DFT results

With DFT (PBE), we obtain for Cs2AuInBr6 (Fm-3m) (at 2 GPa) a lattice constant a of 10.93 Å, a density of 5.372 g/cm³, a mean distance to the nearest neighbour of 2.958 Å, a shortest distance from Cs to its first shell of neighbours of 3.866 Å, a longest distance from Cs to its first shell of neighbours of 3.866 Å and a change in volume of -6.311 %.

With DFT (PBEsol), we obtain for Mo2GaC MAX phase (P63/mmc) a lattice constant a of 3.036 Å, a lattice constant c of 13.07 Å, a density of 8.713 g/cm³, a mean distance to the nearest neighbour of 2.262 Å, a shortest distance from Ga to its first shell of neighbours of 2.740 Å and a longest distance from Ga to its first shell of neighbours of 3.036 Å. Experiment gives it a = 3.01, c = 13.18 Å (MAX phase) and a density of 8.79 g/cm³ (theoretical density from lattice parameters).